Computed values

PET-MAD-S 1.6 (machine-learned potential) gives a Sn atom occupying a Ge lattice site (site 2 of 5) in Ge₅Si (P2₁, monoclinic) (substitution level 1/20) a substitution energy of 0.40 eV.
TM gives a Cl atom occupying a S lattice site (next to 2 Cd and 2 Mg) in Mg₃Cd₃S₂Te₄ (P1, triclinic) (substitution level 1/6) (remark: doubtful: it includes the strain energy of another functional's geometry) a substitution energy of 0.74 eV.
r²SCAN+SOC predicts that Cd substituting for Au in Zr2PdAu (P4/mmm) (1 in 8) has a substitution energy of 1.06 eV.
r²SCAN predicts that a S atom occupying a Cl lattice site (4-fold site) in RbLiCl₂ (Cmcm, orthorhombic) (substitution level 1/24) has a substitution energy of 3.23 eV.